crystal, system, method, remark, thermochemical threshold energy at 0 K [eV]
gas-phase dissociative ionization e⁻ + nBuSH → CH2CH2SH⁺ (rearranged) + C2H5 + 2 e⁻, parent molecule: 1-butanethiol, PBE0-D3(BJ)//ωB97X-D3(BJ), not checked against measurements, 10.24
gas-phase dissociative electron attachment e⁻ + c-C4H2F4 → C4H2F3 (SMILES F[C]1C=CC1(F)F) + F⁻, "parent molecule: 3,3,4,4-tetrafluorocyclobutene", CCSD(T)//ωB97X-D3(BJ), not checked against measurements, 1.58
the gas-phase dissociative electron attachment e⁻ + GaMe2(CF3) → GaMe2 + CF3⁻, -, CCSD(T)//ωB97X-D3(BJ), not checked against measurements, 1.60
gas-phase dissociative ionization e⁻ + Nb(NtBu)Cl2 → NbCl2 + NtBu⁺ (rearranged) + 2 e⁻, -, ωB97M-V//ωB97X-D3(BJ), not checked against measurements, 11.26
the gas-phase dissociative ionization e⁻ + Zr(SiH3)(OMe)3 → Zr(SiH3)(OMe)2⁺ + OCH3 + 2 e⁻, -, B2GP-PLYP-D3(BJ)//ωB97X-D3(BJ), not checked against measurements, 11.27
S⁻ formation from gas-phase AlS by electron attachment with loss of atomic Al, -, CCSD(T)//ωB97X-D3(BJ), not checked against measurements, 2.08
gas-phase ion-pair formation e⁻ + tBuCHO → tBu⁺ + HCO⁻ + e⁻, "parent molecule: 2,2-dimethylpropanal", B2GP-PLYP-D3(BJ)//ωB97X-D3(BJ), not checked against measurements, 9.82
gas-phase ion-pair formation e⁻ + GaCl3(NHMe2) → GaCl2(NHMe2)⁺ + Cl⁻ + e⁻, -, B2GP-PLYP-D3(BJ)//ωB97X-D3(BJ), not checked against measurements, 7.37
the gas-phase dissociative electron attachment e⁻ + c-C3F6O → C2F3O⁻ (SMILES F[C]1OC1(F)F) + CF3, parent molecule: hexafluoropropylene oxide, r2SCAN-D4//ωB97X-D3(BJ), not checked against measurements, 1.68
dissociative electron capture by gaseous WO(NH2) to give W(NH2)⁻ and atomic oxygen, -, B2GP-PLYP-D3(BJ)//ωB97X-D3(BJ), not checked against measurements, 7.08
appearance of Br⁺ from gaseous SnBrI under electron impact (co-products: SnI + 2 e⁻), -, r2SCAN-D4//ωB97X-D3(BJ), not checked against measurements, 15.16
gas-phase dissociative ionization e⁻ + (SiMe2OMe)2O → CH3Si(O)(CH3)OSi(CH3)2OCH3⁺ (rearranged) + CH3 + 2 e⁻, "parent molecule: 1,3-dimethoxytetramethyldisiloxane", r2SCAN-D4//ωB97X-D3(BJ), not checked against measurements, 8.62